Calculated properties

Calculations on the etch step (*Ge)3Ge(CH3) + H2O(g) → (*Ge)2Ge(CH3)(OH) + *GeH (H2O breaking the Ge-Ge back bond) on Ge(111), with one H on each top Ge atom (1.25 nm² cell) with HSE06-D3(BJ)//r²SCAN+rVV10 (remark: not checked against measurements) yield an E_ads of the reactant (negative if bound) of -0.12 eV and an energy of reaction (infinitely separated reactants to product) of 1.12 eV. Calculations on oxygen vacancy (V_O) close to the interface between amorphous La2O3 and amorphous HfO2 (4.1 Å into the amorphous HfO2 from interface 2, at a site bonded to 3 Hf) with hybrid DFT (HSE06) (remark: one site in one model; this method missed its lab check) yield a (+1/0) charge transition level above the VBM of amorphous La2O3 of 3.15 eV, an Ec − E(+1/0), amorphous La2O3 of 1.58 eV, a (+1/0) charge transition level above the VBM of amorphous HfO2 of 3.89 eV and an Ec − E(+1/0), amorphous HfO2 of 1.66 eV. With ωB97M-V/SMD//B3LYP-D4 with no outer waters, we obtain for [WO(C2O4)(OH)(H2O)2] dissolved in water (distorted octahedral, doublet, ligand bound by 2 carboxyl O; ligand, in any protonation state: oxalate) a W IAO atomic charge of 1.92 e, an IAO charge of oxalate of -1.25 e, a hydroxo ligand charge q(OH) from IAO population analysis of -0.44 e, an intrinsic atomic orbital (IAO) partial charge of the oxo ligand of -0.62 e, a mean IAO charge of the aqua ligands of 0.20 e and a net atomic charge of the most positive H from IAO population analysis of 0.458 e. With rev-vdW-DF2, we obtain for SiH4 adsorbed on a silicon-terminated C54 TiSi2(111) surface already carrying 10.3 CH3 per square nanometer (1.36 nm² cell) (remark: this method missed its lab check on clean surfaces; the surface itself rearranges; a pose with a barely broken bond is lower; an adsorbed state may be short-lived; the layer has a lower arrangement that the search missed; may include a further rebuilding of the surface) a ΔE_ads relative to the clean surface (positive = weaker adsorption) of -0.03 eV. With r²SCAN+rVV10//rev-vdW-DF2, we obtain for SiH(CH3)3* → SiH(CH3)2* + CH3* on Mo(110) with 7.1 CH3/nm² preadsorbed (1.12 nm² cell) (remark: the same calculation in rev-vdW-DF2 missed its lab check on clean surfaces' barriers; the layer rearranges into a higher form than its reference, and a lower one may exist; only an estimate, as no saddle converged) an activation barrier relative to the adsorbed reactant of 2.08 eV, a TS energy vs. gas-phase reactant of 1.69 eV and a transition-state energy relative to that on the clean surface, both referenced to the gas phase of 1.62 eV. With transition-state theory on HSE06-D3(BJ)//r²SCAN+rVV10 with a ωB97M-V cluster correction, we obtain for the etch step (*N)Si(OH)3 + H2O(g) + H2O(g) → *NH + H2O(g) + Si(OH)4(g) (H2O breaking the last Si-N back bond, with a second H2O as the proton's relay; once the site has reacted with 2 H2O; the site also has a dative bond to *NH2) on β-Si3N4(10-10) with surface group densities of 4.5 nm⁻² for NH2 and 4.5 nm⁻² for NH (1.32 nm² cell) (remark: r2SCAN+rVV10 missed its lab check on barriers; a barrierless path may exist; a higher saddle may lie on the way; a lower path may exist) a log10(k/s⁻¹) for barrier crossing from the adsorbed state at 25 °C of -8.5, a log10(k/s⁻¹) for barrier crossing from the adsorbed state at 250 °C of 0.5 and a log10(k/s⁻¹) for barrier crossing from the adsorbed state at 600 °C of 5.2. Calculations on substitutional germanium on the nickel site in Ni-Al compound Ni2Al3 (No. 164) with PBEsol on r²SCAN geometries (remark: not checked against measurements) yield a defect formation energy of dissolved Ge, chemical potentials fixed by bulk Ge and bulk Ni of 1.94 eV. Calculations on zinc at the Σ5 [001](310) symmetrical tilt grain boundary in fcc iridium (substituting for Ir, 1.07 solute atoms per nm²) with PBEsol+SOC + Landauer transport (remark: the same calculation in r2SCAN missed its lab check on pure metals' clean boundaries; may not be converged) yield a solute-induced increase in specific grain boundary resistance of -0.010 fΩ m², a specific resistance of 0.815 fΩ m², a mean electron reflectance of 61.4 % and a Landauer G/A of 0.7532 ×10¹⁵ S/m². Calculations on C on In's site in wurtzite InN (P63mc) (charge +1, C relaxed off the site, no free-carrier scattering, averaged over directions) with HSE06 (partly with r²SCAN force constants) + T-matrix and Boltzmann transport (remark: the same calculation in r2SCAN missed its lab check on dopants that give free carriers; the defect's scattering is probably a little low; from a small supercell, whose images affect the defect strongly; rough, as an atom is too loosely held to be harmonic) yield a phonon thermal conductivity at room temperature and a defect density of 1 × 10¹⁷ cm⁻³ of 129 W/(m·K), a κL at room temperature with 1 × 10¹⁸ defects/cm³ of 117 W/(m·K), a lattice thermal conductivity κl (300 K, 1e19 defects/cm³) of 72.5 W/(m·K) and a lattice thermal conductivity κL (300 K, 1e20 defects/cm³) of 21.2 W/(m·K). With HSE06 on r²SCAN geometries, we obtain for an O atom (bonded to 1 In, 1 Ga and 2 Zn; to 1 In, 1 Ga and 1 Zn without the defect; 3.55 Å from the defect) at an O vacancy with one H 3.5 Å away (charge -1; as H on metal; the missing O was bonded to 2 In and 1 Ga; the metals nearest to the vacant site are In at 1.7 Å, In at 1.8 Å, In at 2.1 Å, In at 3.0 Å and In at 3.6 Å) in amorphous In-Ga-Zn-O (In:Ga:Zn = 4:1:1) (remark: such values missed their lab check; a learned potential made the glass; it may ionize in a larger cell; metals trap two of the electrons, and in HSE06 such forms are almost never as stable as charge +1) a ¹⁷O quadrupole coupling constant (C_Q) of 2.69 MHz. With DFT (r2SCAN), we obtain for an O atom (bonded to 2 In and 2 Zn; 2.81 Å from the defect) at an O vacancy holding one H (charge +1; as H on metal; the missing O was bonded to 1 In, 1 Ga and 1 Zn; nearest metals Zn at 1.9 Å, In at 2.2 Å, In at 3.0 Å, Zn at 3.1 Å and Zn at 3.1 Å) in amorphous In-Ga-Zn-O (In:Ga:Zn = 2:1:3) (remark: not checked against measurements; a learned potential made the glass; includes a lasting rearrangement of the glass; without the cell's charged background, about 0.2 eV higher per unit of positive charge; with the core hole its sign may differ) an initial-state oxygen 1s core-electron binding energy minus its mean value in the film without defects of 0.07 eV and an initial-state O 1s core-level binding energy shift relative to the same atom in the defect-free structure of -0.09 eV. Calculations on a surface Hf atom (bonded to 6 O, and to F of the adsorbate; 3.3 Å below the adsorbate-free surface's top heavy atom) beside intact adsorbed CH3F on amorphous HfO2 with 6.7 OH per nm² (coverage 0.84 per nm²) with PBEsol ΔSCF on r²SCAN+rVV10 geometries (remark: its lab check passed, but had no case like this; one small patch, and a learned potential made the glass; its calibration, in a metal, may not carry over; less sure for a transition metal in a compound) yield a Hf 4f7/2 BE (vs. E_vac of the adsorbate-free surface, one-point calibration to experiment) of 20.50 eV. With DFT-LDA, we obtain for polar orthorhombic (Pca21) HfO2 with Sc on 9.38% of the cation sites and V on 9.38% of the cation sites (stress-free, one quasi-random Hf26Sc3V3O64 cell, uniform polarization reversal through the tetragonal structure) (remark: the same calculation in r2SCAN+rVV10 missed its lab check; the tetragonal structure is distorted; real films switch at far lower fields) an intrinsic switching field from the maximum slope of the energy path, forward of 25.5 MV/cm and a backward intrinsic coercive field (maximum-slope estimate from the switching path) of 27.0 MV/cm. Calculations on the gas-phase reaction of CoCl2 with CH4 giving the oxidative-addition product CoH(CH3)Cl2 with ωB97M-V on a saddle from the learned potential OrbMol-v2 (remark: not checked against measurements; DFT didn't confirm this saddle) yield a transition-state electronic energy relative to the separated reactants (quartet path) of 323.2 kJ/mol. Calculations on an O atom (of a hydroxyl; neighbours In at 2.20 Å (which has 6 O), In at 2.26 Å (3 O), In at 2.44 Å (6 O); H at 0.973 Å; 0.97 Å from the defect) at interstitial H (charge -1; as a hydroxyl; nearest metals In at 2.6 Å, In at 2.7 Å, In at 2.8 Å, In at 3.5 Å and In at 3.6 Å) in In2O3 (amorphous) with DFT (r2SCAN) (remark: such values missed their lab check; a learned potential made the glass; the structure isn't a minimum in HSE06; it may ionize in a larger cell; metals trap two of the electrons, and in HSE06 such forms are almost never as stable as charge +1; includes a lasting rearrangement of the glass) yield a ¹⁷O quadrupole coupling constant (C_Q) of -5.92 MHz and an asymmetry parameter η of the electric field gradient tensor of 0.39. Calculations on substitutional bromine on the phosphorus site in ordered InAs0.25P0.75 (No. 215) (an ordered alloy) with r²SCAN+rVV10 with HSE06 band edges + a hydrogenic model with r²SCAN's band mass yield a (1+/2+) double donor level above the valence band of 1.12 eV, a (1+/2+) double donor level below the conduction band of 0.03 eV, a (0/1+) donor level above the valence band of 1.14 eV and a (0/1+) donor level below the conduction band of 0.01 eV.